Calculated properties

1. Zr5RuCo4 (space group P4/mmm, No. 123): PBEsol+SOC net moment 0.34 μB/atom
2. Nb2MoWO10 (space group P-4m2, No. 115): r2SCAN energy of formation -2.48 eV/atom
3. (110)-oriented Pt5Al surface (space group P4/mmm, No. 123), 5.9 Å thick film: r2SCAN work function 5.40 eV
4. (010)-oriented FeIr3Zn2 surface (space group Cmmm, No. 65), 6.3 Å thick film: HSE06 work function 4.91 eV
5. scandium disilicide (space group C2/c, No. 15), substitutional hafnium impurity at the scandium site, 1 of 16 replaced: r2SCAN density of states within about 0.4 eV of the Fermi level 0.360 states/eV per atom
6. CuHg2GaTe4 (space group I-4), Mg substituting for Cu, 1 in 5: HSE06 calculated widest gap near the Fermi level 0.516 eV, calculated gap between filled and empty levels 0.000 eV
7. arsenic telluride, substitutional chlorine impurity at the tellurium site (3-fold site) in a sheet, 4.76% Cl-doped: HSE06 (remark: doubtful) work function 4.32 eV
8. Y3Pd12Bi (space group P4/mmm): HSE06 density of states within about 0.4 eV of the Fermi level 0.231 states/eV per atom